First-principles data

| compound | symmetry | functional | result |
|---|---|---|---|
| Sr16Cu8O23 | P-1 | r²SCAN+U | cell volume per atom 14.8 Å3/atom |
| mercury beryllium selenide (HgBeSe2) | I-42d, #122 | DFT (r2SCAN) | ΔE(VB1–VB2) 0.06 eV |